DFT results

MgAgF5 (C2/c)
functional: r2SCAN with independent particles and HSE06's gap
IPA optical dielectric constant: 3.39
polarization-dependent absorption edge shift: 0.02 eV
maximum theoretical power conversion efficiency (PCE) of a solar absorber layer 500 nm thick: 10.6 %

CaBr2O4 (C2/m), gap: HSE06, wavelength: 589, thickness: 500
functional: r2SCAN with independent particles and HSE06's gap
IPA optical dielectric constant: 3.98

InSn2I5 (I4/mcm)
functional: r2SCAN+rVV10 with independent particles and HSE06's gap
IPA optical dielectric constant: 7.81
polarization-dependent absorption edge shift: 0.14 eV
maximum theoretical power conversion efficiency (PCE) of a solar absorber layer 30 nm thick: 5.3 %
α(589 nm): 0.03 per μm

Nb2O2Cl3F (C2)
functional: r2SCAN+rVV10 with independent particles and HSE06's gap
IPA optical dielectric constant: 4.85
maximum theoretical power conversion efficiency (PCE) of a solar absorber layer 500 nm thick: 13.0 %
α(589 nm): 1.50 per μm

HgBaO2 (R-3m)
functional: r2SCAN with independent particles and HSE06's gap
IPA optical dielectric constant: 3.53
Abbe number: 23.7
polarization-dependent absorption edge shift: 0.37 eV
α(589 nm): 0.00 per μm

KAg3O2 (Fd-3m)
functional: an independent-particle absorption spectrum (r2SCAN, shifted to HSE06's gap)
IPA optical dielectric constant: 6.01
independent-particle birefringence Δn in the long-wavelength limit: 0.000
long-wavelength refractive index (IPA): 2.45
polarization-dependent absorption edge shift: 0.00 eV
calculated blueshift of the optical absorption onset from the electronic band gap: 0.29 eV

Hg2Sb4O5Br4 (P2_1/c)
functional: r2SCAN with independent particles and HSE06's gap
IPA optical dielectric constant: 4.56
Abbe number: 13.6
polarization-dependent absorption edge shift: 0.24 eV
maximum theoretical power conversion efficiency (PCE) of a solar absorber layer 500 nm thick: 1.4 %
α(589 nm): 0.00 per μm

InGa3TeSe3 (R3m)
functional: r2SCAN+rVV10 with independent particles and HSE06's gap
IPA optical dielectric constant: 7.75
polarization-dependent absorption edge shift: 1.12 eV
maximum theoretical power conversion efficiency (PCE) of a solar absorber layer 500 nm thick: 23.2 %
α(589 nm): 1.45 per μm

ZrK2S3 (Cmc2_1), gap: HSE06, wavelength: 589, thickness: 500
functional: r2SCAN+rVV10 with independent particles and HSE06's gap
IPA optical dielectric constant: 4.42

Ta2Hg3O2F8 (P2_1/c)
functional: r2SCAN+rVV10 with independent particles and HSE06's gap
IPA optical dielectric constant: 4.01
Abbe number: 6.0
polarization-dependent absorption edge shift: 1.48 eV
maximum theoretical power conversion efficiency (PCE) of a solar absorber layer 500 nm thick: 6.5 %
α(589 nm): 0.00 per μm

PdCs2Br4Cl2 (I4/mmm)
functional: r2SCAN+rVV10 with independent particles and HSE06's gap
IPA optical dielectric constant: 4.80
polarization-dependent absorption edge shift: 0.24 eV
α(589 nm): 0.20 per μm

K2S (Fm-3m)
functional: r2SCAN+rVV10 with independent particles and HSE06's gap
IPA optical dielectric constant: 3.08
Abbe number: 14.6
polarization-dependent absorption edge shift: 0.00 eV
α(589 nm): 0.00 per μm

Ga3AlSe4 (P3m1)
functional: r2SCAN with independent particles and rev-vdW-DF2's gap
IPA optical dielectric constant: 8.43
polarization-dependent absorption edge shift: 1.09 eV

Zn2CsAsH2 (P-3m1)
functional: r2SCAN+rVV10 with independent particles and r2SCAN+rVV10's gap
IPA optical dielectric constant: 7.69
polarization-dependent absorption edge shift: 0.42 eV

β-NaFeO2-type ZnGeN2
functional: r2SCAN with independent particles and HSE06's gap
IPA optical dielectric constant: 5.01
Abbe number: 23.5
polarization-dependent absorption edge shift: 0.09 eV
α(589 nm): 0.00 per μm

MoNbAgO6 (P2_1)
functional: r2SCAN with independent particles and HSE06's gap
IPA optical dielectric constant: 5.63
Abbe number: 15.0
polarization-dependent absorption edge shift: 0.09 eV
α(589 nm): 0.00 per μm

beta-AgI
functional: r2SCAN+rVV10 with independent particles and HSE06's gap
IPA optical dielectric constant: 4.59
polarization-dependent absorption edge shift: 0.06 eV
maximum theoretical power conversion efficiency (PCE) of a solar absorber layer 500 nm thick: 11.0 %
α(589 nm): 0.00 per μm
experiment: electronic permittivity = 4.2 (β (wurtzite))

ScAsP4 (P2_1/m)
functional: r2SCAN with independent particles and G0W0's gap
IPA optical dielectric constant: 14.13
polarization-dependent absorption edge shift: 0.30 eV
maximum theoretical power conversion efficiency (PCE) of a solar absorber layer 500 nm thick: 18.9 %

K2Te2 (P-62m)
functional: r2SCAN+rVV10 with independent particles and HSE06's gap
IPA optical dielectric constant: 4.65
polarization-dependent absorption edge shift: 0.85 eV
maximum theoretical power conversion efficiency (PCE) of a solar absorber layer 30 nm thick: 1.0 %
α(589 nm): 0.19 per μm

YSBr (Pmmn)
functional: r2SCAN with independent particles and HSE06's gap
IPA optical dielectric constant: 4.18
Abbe number: 18.3
polarization-dependent absorption edge shift: 0.26 eV
α(589 nm): 0.00 per μm

NbInO3 (I4_1md)
functional: r2SCAN with independent particles and HSE06's gap
IPA optical dielectric constant: 9.67
polarization-dependent absorption edge shift: 0.09 eV
maximum theoretical power conversion efficiency (PCE) of a solar absorber layer 500 nm thick: 7.9 %
α(589 nm): 13.14 per μm

Ca4SbBr5 (C2/m)
functional: r2SCAN+rVV10 with independent particles and HSE06's gap
IPA optical dielectric constant: 4.14
polarization-dependent absorption edge shift: 1.19 eV
maximum theoretical power conversion efficiency (PCE) of a solar absorber layer 500 nm thick: 20.1 %
α(589 nm): 3.82 per μm

β-GaSe
functional: r2SCAN with independent particles and vdW-DF-cx's gap
IPA optical dielectric constant: 8.89
polarization-dependent absorption edge shift: 1.21 eV
experiment: electronic permittivity = 5.76 (hexagonal, along c)

Cu2HgI4 (I-4), gap: HSE06, wavelength: 589, thickness: 500
functional: r2SCAN+D4 with independent particles and HSE06's gap
IPA optical dielectric constant: 5.84